Computed values

AcCo4O8 (space group C2/m, monoclinic)
functional: HSE06
highest Co on-site moment magnitude within atom-centered spheres: 1.01 μB

Y2SnSe4 (space group Cmcm, orthorhombic)
functional: r²SCAN+rVV10
mean Y Bader volume: 15.2 Å^3
mean Sn Bader volume: 24.3 Å^3
mean Se Bader volume: 34.1 Å^3

Na3In3VCl8 (space group R-3m, rhombohedral)
functional: r²SCAN+U+rVV10
energy above the ground-state hull: 54 meV atom⁻¹
D_calc: 3.10 g cm⁻³

Ca2Bi10O17 (space group Cm, monoclinic)
functional: r²SCAN+rVV10
energy offset between the first and second valence bands: 0.00 eV

Ba3AgNb2O9 (space group C2/m, monoclinic)
functional: HSE06
calculated E_g: 2.07 eV

Sc2MgZr5 (space group Amm2)
functional: r2SCAN
G: 34.8 GPa
Young's modulus: 90.4 GPa
Poisson's ratio (μ): 0.30
D_calc: 5.05 g cm⁻³
bulk modulus: 75.1 GPa
universal elastic anisotropy (A_U): 0.04

Ac6TcO12 (space group R-3, rhombohedral)
functional: r2SCAN
size of the spin moment per technetium atom with spin-orbit interaction included: 0.57 μB
total spin magnetization with SOC: 0.99 μB per formula unit

RbO3 (space group P21/c)
functional: r2SCAN
nearest-neighbour O–O distance: 1.34 angstrom
shortest Rb–O distance: 2.94 angstrom

VF4 (space group I4/mmm)
functional: r²SCAN+U+rVV10
m*_DOS (electrons): 30 m_0
effective density of states for electrons at room temperature: 4.1e+21 per cm³
ΔE to next CB (same spin): 0.00 eV
m_h*: 5.4 m_0
hole DOS effective mass: 11 m_0
effective density of states in the valence band at room temperature: 9.4e+20 per cm³

LiAlCr4S8 (space group F-43m)
functional: r2SCAN
conduction-band effective mass: 1.10 m_0

Li8PuS6 (space group R-3, rhombohedral)
functional: r2SCAN
magnetic moment on the plutonium atom: 3.99 μB
magnetic moment on the sulfur atom: -0.03 μB

ordered Ta0.5Nb0.5VO3 (space group R3, rhombohedral)
functional: r²SCAN+U
maximum spin moment within an atomic sphere: 2.01 μB

C16H18O4 (space group P2_1/c, monoclinic)
functional: r²SCAN+rVV10
electron m* (∥ b): 0.79 m_0
electron effective mass m_e* along the c direction: 3.2 m_0

La8Au2In (space group C2/m)
functional: r2SCAN
net magnetization: 0.18 μB/atom

LaNiAs2 (space group I-4m2, tetragonal)
functional: r2SCAN
partial DOS of La 5d states at E_F per eV and La atom: 0.37
partial DOS of La 4f states at E_F per eV and La atom: 0.082
partial DOS of Ni 3d states at E_F per eV and Ni atom: 0.46
partial DOS of As 4s states at E_F per eV and As atom: 0.015
partial DOS of As 4p states at E_F per eV and As atom: 0.31

C17H18N2O (space group P-1, triclinic)
functional: r²SCAN+rVV10
cell volume per atom: 8.7 Å3/atom

Mg2Ir3Zn (space group P63/mmc)
functional: r2SCAN
mean Bader charge on magnesium atoms: 1.64 e
mean Bader charge on iridium atoms: -1.21 e
mean Bader charge on zinc atoms: 0.35 e

Ga2Ti2O7 (space group P2_1/c, monoclinic)
functional: r2SCAN
G: 29.8 GPa
Young's modulus: 80.2 GPa
Poisson's ratio (μ): 0.35
D_calc: 4.18 g cm⁻³
bulk modulus: 73.1 GPa
universal elastic anisotropy (A_U): 6.9

GaSnGe2 (space group I-42d)
functional: r2SCAN
partial DOS of Ga 4s states at E_F per eV and Ga atom: 0.013
partial DOS of Ga 4p states at E_F per eV and Ga atom: 0.36
partial DOS of Sn 5s states at E_F per eV and Sn atom: 0.013
partial DOS of Sn 5p states at E_F per eV and Sn atom: 0.36
partial DOS of Ge 4s states at E_F per eV and Ge atom: 0.012
partial DOS of Ge 4p states at E_F per eV and Ge atom: 0.56

LaIrSiN (space group P4/nmm, tetragonal)
functional: r2SCAN
mean Bader charge on lanthanum atoms: 1.81 e
mean Bader charge on iridium atoms: -1.68 e
mean Bader charge on silicon atoms: 1.93 e
mean Bader charge on nitrogen atoms: -2.06 e

RbNbV2O8 (space group Pnma, orthorhombic)
functional: r2SCAN
hole effective mass along the b axis: 9.4 m_0
hole mass along the a-axis: 10 m_0
effective hole mass along the crystallographic c axis: 15 m_0

9R-BaRuO3 (space group R-3m, rhombohedral)
functional: r2SCAN
mean Bader charge on barium atoms: 1.63 e
mean Bader charge on ruthenium atoms: 1.72 e
mean Bader charge on oxygen atoms: -1.12 e

LaNiCuZn2 (space group Imm2, orthorhombic)
functional: r2SCAN
interband part of Im ε(ω) at a photon energy of 3 eV: 9.1
interband part of Im ε(ω) at a photon energy of 5 eV: 4.4

Na2PuGeTe4 (space group P2/m, monoclinic)
functional: r²SCAN+rVV10
net magnetization: 0.00 μB/atom